Computed values

compound  space group  case  functional  remark  result
monoclinic ZrO2  P21/c  Rh on Zr's site, charge -2, spin 1/2, about C1 symmetry, nucleus: Zr with 7 O at 1.98 to 2.27 Å, 3.26 Å from the atom with the most spin  DD-PBE0 on HSE06 geometries  hardly checked against measurements for such a metal; this charge is never the stable one; the isotropic part lacks core polarization  anisotropic component (A∥ − A_iso)/2 of the ⁹¹Zr hyperfine tensor 0.33 MHz
amorphous gallium-zinc oxide (1:2 Ga:Zn)  -  O atom (bonded to 1 Ga and 3 Zn; 3.12 Å from the defect) at an O vacancy holding two H (charge 0; as two H on metals; the missing O was bonded to 1 Ga and 3 Zn; nearest metals Ga at 1.8 Å, Zn at 2.1 Å, Zn at 2.2 Å, Zn at 3.1 Å and Zn at 3.2 Å)  DFT (r2SCAN)  such values missed their lab check; a learned potential made the glass; includes a lasting rearrangement of the glass; the sign means little, as η is near 1  ¹⁷O quadrupole coupling C_Q (eQV_zz/h) -1.91 MHz; EFG asymmetry parameter η 0.97
α-quartz GeO2  No. 152  substitutional Mg impurity at the Ge site, charge -1, spin 1/2, about C2 symmetry, nucleus: Ge with 4 O at 1.74 to 1.75 Å, 3.74 Å from the atom with the most spin, mean of 2 alike  hybrid DFT (HSE06)  -  ⁷³Ge NQCC (eQV_zz/h) 9.90 MHz; EFG asymmetry parameter η 0.86; Voronoi atomic spin population ρ 0.000 electrons
I-doped 2H-MoS2 (P63/mmc, 6.25% of S sites substituted, 2.3×10²¹ cm⁻³)  -  ordered uncharged dopants in a bulk layered crystal, r2SCAN+rVV10-optimized lattice of the undoped material, spin-orbit effects ignored  HSE06 on r2SCAN+rVV10 geometries  not checked against measurements  calculated intrinsic band gap of the host material 1.489 eV